When YbNiIn2 [Cmcm, no. 63] (-1% uniaxial strain along [010]) is calculated with MACE-MPA-0 (machine-learned potential), the ΔE vs. the undeformed cell is 0.324 meV per atom and the axial stress under uniaxial loading (tensile positive) is -0.471 GPa.